Crystal  Symmetry  System  Theory  Result
ordered WSe0.25Te1.75  No. 156  -  HSE06@PBE  calculated electronic band gap 1.0 eV
CuPt-ordered InAs0.5Sb0.5  -  -  PET-OMat-S (machine-learned potential)  E_form -0.2 eV/atom
lead cadmium selenide (PbCd5Se6)  No. 156  -  GLLB-SC  average electron effective mass 0.20 m0
CaCrO4  I41/amd  +0.75% biaxial strain in the (001) plane  revPBE  calculated electronic band gap 2.4 eV